Computed values

Calculations on MoCoNi2 (I4/mmm) with DFT-PBEsol yield an electronic DOS in a window of about ±0.2 eV centered on the Fermi energy of 0.995 states/eV per atom, an average electron speed at the Fermi level of 2.423 10⁵ m/s, a VRH shear modulus G of 117.5 GPa, a Young's modulus E in the Hill approximation of 307.7 GPa, an elastic stiffness c11 of 369.9 GPa and an elastic stiffness c12 of 237.6 GPa.